Q: What does DFT-LDA give for monoclinic K2ZrClI3Br2 (#8) (remark: doubtful)?
A: The hole effective mass mh* harmonically averaged over directions is 1.117 mₑ.

Q: What does HSE06 hybrid DFT give for trigonal BaFeSeO6 (#149) (in the BaFeTeO6 lattice) (remark: doubtful)?
A: The computed band gap is 2.38 eV.

Q: What does SevenNet-l3i5 (machine-learned potential) give for SnP3 (R-3m)?
A: The E_form is -0.03 eV/atom.

Q: What does TPSS give for Ga5Al3Sb2As6 (Amm2) (remark: doubtful: it includes the strain energy of another functional's geometry)?
A: The mixing enthalpy with respect to Amm2 Ga5Al3Sb8 and Amm2 Ga5Al3As8 is 14.95 meV per atom.

Task: estimate the rVV10 result for rhombohedral BaSb2Te4 (#166) (remark: doubtful: the gap is so narrow that the bands may be inverted).
Answer: hole effective mass mh* harmonically averaged over directions 0.168 mₑ

Q: What does r2SCAN meta-GGA give for triclinic ordered ZnGePSb0.5As0.5 (#1) ((001) plane strained biaxially by +1.6%)?
A: The elastic strain energy is 3.983 meV per atom and the average in-plane stress (tensile positive) is 1.732 GPa.

Q: What does GGA-PBEsol give for rhombohedral V2C (#166)?
A: The bulk resistivity × MFP, basal plane is 10.29 10⁻¹⁶ Ω m² and the c-axis resistivity–mean free path product is 7.880 10⁻¹⁶ Ω m².

Task: estimate the MS0 result for cubic InScCu4 (#216).
Answer: V/N 14.2 Å3/atom

Task: estimate the EAM (force field) result for orthorhombic Fe3Co2 (#69).
Answer: V/N 11.4 Å3/atom

Q: What does SevenNet-0 (machine-learned potential) give for trigonal Nb2W3Co4 (#164)?
A: The E_form is -0.08 eV/atom.

Q: What does r²SCAN+D3(BJ) give for hexagonal LaYO3 (#187)?
A: The V/N is 20.5 Å3/atom.

Q: What does r2SCAN meta-GGA give for Cs6B2S5O (Pm)?
A: The average high-frequency dielectric constant is 2.306 and the static refractive index n(0) averaged over directions is 1.518.

Task: estimate the PET-OMat-S+D3(BJ) (machine-learned potential) result for CsRbLi3Br5 (Cm).
Answer: bulk modulus B0 18 GPa

Q: What does HISS+SOC give for Ga5Al2SbAs6 (R3m)?
A: The V/N is 23.3 Å3/atom.

Task: estimate the MS1 result for tetragonal CaRuPtSi2 (#119).
Answer: DOS near EF (about ±0.2 eV) 0.292 states/eV per atom

Task: estimate the GGA-PBEsol result for Ba2La4SO7 (R3m) (+4.5% biaxial strain in the (0001) plane) (remark: without LO-TO splitting).
Answer: highest optical phonon frequency at Γ 430 cm^-1

Task: estimate the r2SCAN meta-GGA result for monoclinic ordered Cd0.5Hg0.5PbS1.5Se0.5 (#6).
Answer: lowest q = 0 optical phonon frequency ν_opt (minus sign if imaginary) 11.58 cm^-1

Task: estimate the MACE-MPA-0 (machine-learned potential) result for trigonal TiVW (#156).
Answer: polycrystalline shear modulus in the Voigt-Reuss-Hill approximation 50.39 GPa, Hill Young's modulus EH 138.0 GPa, elastic modulus C11 230.8 GPa, elastic modulus C12 140.7 GPa, elastic modulus C13 146.4 GPa and elastic modulus C33 264.2 GPa

Q: What does PET-OMat-S (machine-learned potential) give for orthorhombic V2Al (#63) (P = 3 GPa)?
A: The V/N is 13.8 Å3/atom.

Task: estimate the DFT-LDA result for Cu ((110) plane strained biaxially by +1%).
Answer: computed band gap 0.00 eV
In the lab, unstrained Cu (Fm-3m) shows a band gap of 0 eV (a metal, no gap).

Q: What does DFT-LDA give for rhombohedral ordered Cd0.2Zn0.8Se0.2Te0.8 (#160)?
A: The hole effective mass mh* harmonically averaged over directions is 0.184 mₑ.

Q: What does AM05+SOC give for monoclinic TaWIr10 (#12)?
A: The DOS near EF (about ±0.4 eV) is 0.660 states/eV per atom.

Task: estimate the GGA-PBEsol result for WNi3Mg2 (P4/mmm).
Answer: lowest q = 0 optical phonon frequency ν_opt (minus sign if imaginary) 93.81 cm^-1

Q: What does r2SCAN meta-GGA give for orthorhombic LaLuO3 (ε_[100] = +2%, uniaxial)?
A: The cell parameter a is 6.129 Å, the unit-cell edge length b is 8.322 Å, the c-axis length is 5.781 Å, the mass density is 8.152 g/cm³, the mean nearest-neighbour (NN) spacing is 2.241 Å and the minimum distance from O to its nearest neighbors is 2.208 Å.

Q: What does PET-OMat-S+D3(BJ) (machine-learned potential) give for triclinic CdHg2S3 (#1)?
A: The V/N is 22.7 Å3/atom.

Task: estimate the MS2 result for RbLi2SbBr6 (R-3).
Answer: electron effective mass 0.93 mₑ

Q: What does DD-RSH-CAM give for CsPbCl3 (R-3c) (on the lattice of CsPbBr3)?
A: The computed band gap is 4.36 eV.

Q: What does HSE06 hybrid DFT give for rhombohedral Zr2CrFe3 (#166) (remark: not the ground state; doubtful)?
A: The largest normal-mode wavenumber at the simulation cell's Brillouin-zone center is 328.1 cm^-1.

Task: estimate the MACE-MPA-0 (machine-learned potential) result for rhombohedral BeZn4S2Se3 (#160).
Answer: elastic modulus C44 25.79 GPa, νH 0.305, speed of sound (longitudinal, polycrystalline) 4.785 km/s, transverse wave speed cT in a polycrystalline solid 2.533 km/s and θD from elastic constants 304.6 K

Q: What does r2SCAN meta-GGA give for rutile SnO2 (P42/mnm) (-1% biaxial strain in the (110) plane)?
A: The elastic strain energy is 4.657 meV per atom and the average in-plane stress (tensile positive) is -5.785 GPa.

Q: What does WC give for cubic Zr3TiO (#221) (remark: without LO-TO splitting)?
A: The highest optical phonon frequency at Γ is 523 cm^-1.

Q: What does rMGGAC give for monoclinic Li2YSbSe4 (#10)?
A: The electron effective mass is 0.42 mₑ.